Simulation summary

- isolated W adatom on Ru(0001) with 25% Pd in the top layer: r2SCAN+rVV10 (remark: the added element's arrangement is assumed) shortest adatom–Ru bond length at the saddle point of the hop with the lowest activation energy 2.17 angstrom, perpendicular height at the transition state for the most favourable hop, referenced to the clean surface's highest atom 1.57 angstrom, Bader charge in the transition state (TS) of the easiest hop 0.55 e, absolute Hirshfeld spin moment of the adatom at the saddle point of the easiest hop 0.00 Bohr magnetons
- Co adatom on pseudomorphic 2 ML Ru/Rh(111): DFT-PBEsol (remark: the added element's arrangement is assumed) shortest adatom–Ru bond length at the saddle point of the hop with the lowest activation energy 2.29 angstrom, perpendicular height at the transition state for the most favourable hop, referenced to the clean surface's highest atom 1.78 angstrom, Bader charge in the transition state (TS) of the easiest hop 0.13 e, absolute Hirshfeld spin moment of the adatom at the saddle point of the easiest hop 1.82 Bohr magnetons